Calculated properties

With SevenNet-l3i5 (machine-learned potential), we obtain for tetragonal FeIr3 in I4/mmm, tetragonal a bulk modulus B0 of 309 GPa.